DFT (r2SCAN) gives Ga2Ag3Mg2 (space group No. 12) a Bader volume averaged over Mg sites of 7.3 Å^3, a Bader volume averaged over Ag sites of 21.8 Å^3 and a Bader volume averaged over Ga sites of 25.2 Å^3.
DFT (r2SCAN) predicts that InZn6Ba12 (space group No. 204) has a K_0 of 14 GPa.
r2SCAN+rVV10 gives C20H14ClN (space group P-1) an energy above the hull (EAH) of 202 meV per atom, an energy of cohesion of 5.37 eV/atom and a density of 1.40 g/cm³.
DFT (r2SCAN) gives Tl3Sr (space group No. 221) a 4d-projected local density of states at the Fermi level per eV per strontium atom of 0.57, a 6s-projected local density of states at the Fermi level per eV per thallium atom of 0.063 and a 6p-projected local density of states at the Fermi level per eV per thallium atom of 0.46.
r2SCAN+rVV10 gives Cd2TeS (space group No. 160) an average Bader charge of Cd of 0.77 e, an average Bader charge of Te of -0.61 e and an average Bader charge of S of -0.93 e.
r2SCAN+U gives InFeCsF6 (space group No. 5) a Bader volume averaged over Cs sites of 37.6 Å^3, a Bader volume averaged over Fe sites of 10.0 Å^3, a Bader volume averaged over In sites of 11.5 Å^3 and a Bader volume averaged over F sites of 16.9 Å^3.
DFT (r2SCAN) gives Ru3LaSi2 (space group No. 191) a modulus of elasticity in shear of 109 GPa, a Young's modulus of 273 GPa, a Poisson ratio of 0.25, a density of 8.27 g/cm³, a bulk modulus (K) of 183 GPa and an elastic anisotropy index Aᵁ of 0.06.
DFT (r2SCAN) gives In3Pd12Y (space group No. 123) an In 5p orbital occupancy per atom of 1.9 and an E_F-referenced center of mass of the occupied In 5p partial DOS of -3.62 eV.
DFT (r2SCAN) predicts that RhNaSeS (space group No. 160) has a volume per atom of 19.4 Å3/atom.
DFT (r2SCAN) gives Ti2MoSn (space group Cmcm) a reflectance at 450 nm of 52 %, a reflectance at 550 nm of 54 %, a reflectance at 633 nm of 53 % and a reflectance at 650 nm of 52 %.
DFT (r2SCAN) predicts that Ba4Zn3F14 (space group P-62m) has an in-plane (ab) hole effective mass of 35 mₑ.
hybrid DFT (HSE06) gives Rb2OHBr (space group No. 11) a calculated E_gap of 5.05 eV.